At the DD-r2SCANH level, Ga4NP2As (space group No. 115) shows a calculated maximum gap around the Fermi energy of 1.142 eV and a calculated energy of the lowest unoccupied state relative to the highest occupied state of 1.142 eV. According to DFT (PBEsol), Li4Sr3Ge2N6 (space group No. 12) has a calculated maximum gap around the Fermi energy of 2.196 eV and a calculated energy of the lowest unoccupied state relative to the highest occupied state of 2.196 eV. According to hybrid DFT (HSE06), a neutral Te monovacancy (next to 3 Cd and 1 Mg) in Mg3Cd3S4Te2 (space group No. 8) (36 atoms/cell) has a calculated maximum gap around the Fermi energy of 1.899 eV and a calculated energy of the lowest unoccupied state relative to the highest occupied state of 1.899 eV. At the r2SCAN+D3(BJ) level, osmium(IV) chloride (OsCl4) (space group No. 65) shows a calculated maximum gap around the Fermi energy of 0.993 eV and a calculated energy of the lowest unoccupied state relative to the highest occupied state of 0.993 eV.